An In atom (neighbours O at 2.10, 2.11, 2.13, 2.17 and 2.21 Å; nearest metal Zn at 3.16 Å; 5.15 Å from the defect) at an O vacancy holding one H (charge 0; as H on metal; the missing O was bonded to 1 In, 1 Ga and 1 Zn; nearest metals In at 1.9 Å, Zn at 2.0 Å, Ga at 2.3 Å, In at 2.8 Å and In at 3.5 Å) in InGaZnO₄ in the amorphous state was studied in LAK on r2SCAN geometries (remark: not checked against measurements; a learned potential made the glass; it may ionize in a larger cell; the isotropic part lacks core polarization; this form is never the stable one in HSE06), where its A_iso(¹¹⁵In) equals 168 MHz, its smallest-magnitude eigenvalue of the In-115 hyperfine matrix equals 166 MHz, its principal value of A(¹¹⁵In) with the second-largest magnitude equals 166 MHz and its principal ¹¹⁵In hyperfine coupling constant of greatest magnitude equals 172 MHz.